Calculated properties

At the transition-state theory on ωB97M-V//r2SCAN+rVV10 level, the reaction Ru(PhEt)(Et-chd) → Ru(PhEt)* + Et-chd (with further changes of bonds; Ru(PhEt)(Et-chd) = (1-ethyl-1,4-cyclohexadiene)(ethylbenzene)ruthenium) on α-cristobalite SiO2(101) with 4.9 Si-H per nm² (1.63 nm² cell, gas at 10 Pa) (remark: r2SCAN+rVV10 missed its lab check on sticking probabilities; a lower path may exist; an upper limit; from a constrained structure, not a true saddle; other bonds change too; with estimated vibrations) shows a log10 of the net rate per site in s⁻¹, ignoring competing reactions (150 °C) of -9.5, a log10 of the net rate per site in s⁻¹, ignoring competing reactions (250 °C) of -7.8, a log10 of the net rate per site in s⁻¹, ignoring competing reactions (350 °C) of -6.6 and a log10 of the net rate per site in s⁻¹, ignoring competing reactions (450 °C) of -5.7.
At the transition-state theory on optB88-vdW//r2SCAN+rVV10 level, the reaction Mo(CO)6 → Mo(CO)5* + CO* at a full inhibitor layer of aniline (bound by aniline → C6H6N* + ½ H2; 4.5 per nm²), less one molecule per cell, on bare TiN(100) (1.78 nm² cell, gas at 10 Pa) (remark: not checked against measurements; its electronic state is in doubt; the product can fall back, so it assumes a further step that takes 1 s; with estimated vibrations) shows a log10 of the net rate per site in s⁻¹, ignoring competing reactions (150 °C) of -17.5, a log10 of the net rate per site in s⁻¹, ignoring competing reactions (250 °C) of -17.2 and a log10 of the net rate per site in s⁻¹, ignoring competing reactions (350 °C) of -17.0.
At the transition-state theory on r2SCAN+rVV10 level, the reaction [C4H9S]* + SiH2I2 → I* + [C4H9S]SiH2I* at a full inhibitor layer of butanethiol (bound by BuSH → C4H9S* + ½ H2; 6.1 per nm²), less one molecule per cell, on bare W(110) surface (supercell area 1.48 nm², p_gas = 10 Pa) (remark: not checked against measurements; a product has no bond to the surface, and might desorb; from a constrained structure, not a true saddle; other bonds change too; the reference layer relaxed to a lower form; the top may be a constrained point on the way into the layer; with estimated vibrations) shows a log10 of the net rate per site in s⁻¹, ignoring competing reactions (250 °C) of 2.8, a log10 of the net rate per site in s⁻¹, ignoring competing reactions (400 °C) of 2.2 and a log10 of the net rate per site in s⁻¹, ignoring competing reactions (550 °C) of 1.8.
At the transition-state theory on rev-vdW-DF2//r2SCAN+rVV10 level, the reaction O-H* + CoCp(CO)2 → O-Co(CO)2* + CpH (CoCp(CO)2 = dicarbonyl(cyclopentadienyl)cobalt) on amorphous HfO2 surface with an OH density of 6.7 nm⁻² (supercell area 1.19 nm², p_gas = 10 Pa) (remark: this method missed its lab check on sticking probabilities; one patch of a glass that a learned potential made; other bonds change too; the saddle may be that of another motion; with estimated vibrations) shows a log10 of the net rate per site in s⁻¹, ignoring competing reactions (150 °C) of -13.7, a log10 of the net rate per site in s⁻¹, ignoring competing reactions (250 °C) of -11.2, a log10 of the net rate per site in s⁻¹, ignoring competing reactions (350 °C) of -9.5 and a log10 of the net rate per site in s⁻¹, ignoring competing reactions (450 °C) of -8.3.
At the transition-state theory on r2SCAN+rVV10 level, the reaction Hf(NMe2)4 → C8H23HfN4* + H* (by C-H scission; Hf(NMe2)4 = tetrakis(dimethylamido)hafnium) at a full inhibitor layer of benzenethiol (bound by PhSH → C6H5S* + ½ H2; 1.9 per nm²), less one molecule per cell, on bare Ru(0001) surface (supercell area 1.57 nm², p_gas = 10 Pa) (remark: not checked against measurements; assumes that the H is carried off; with estimated vibrations) shows a log10 of the net rate per site in s⁻¹, ignoring competing reactions (150 °C) of 4.1, a log10 of the net rate per site in s⁻¹, ignoring competing reactions (250 °C) of 4.1 and a log10 of the net rate per site in s⁻¹, ignoring competing reactions (350 °C) of 4.0.
According to transition-state theory on rev-vdW-DF2//r2SCAN+rVV10, the reaction [C4H2S]H* + RuO4 → [C4H2S]ORuO2(OH)* at a full inhibitor layer of thiophene (bound by thiophene → C4H3S* + ½ H2; 4.7 per nm²) on bare Cu(111) (1.48 nm² cell, gas at 10 Pa) (remark: not checked against measurements; the adsorbed precursor is ionized, so this holds only at about one per cell; with estimated vibrations) has a log10 of the net rate per site in s⁻¹, ignoring competing reactions (150 °C) of 1.9, a log10 of the net rate per site in s⁻¹, ignoring competing reactions (250 °C) of 1.6 and a log10 of the net rate per site in s⁻¹, ignoring competing reactions (350 °C) of 0.5.